Computed values

DFT-HSE06 gives HfAgZn2 [Fm-3m] (at the lattice parameters of LaAgZn2) a density of states within about 0.2 eV of the Fermi level of 0.442 states/eV per atom, a mean Fermi velocity of 5.966 10⁵ m/s, a shear modulus (Hill average) of 11.68 GPa, a Young's modulus (Hill average) of 30.35 GPa, an elastic constant C11 of 32.13 GPa and an elastic constant C12 of 21.80 GPa.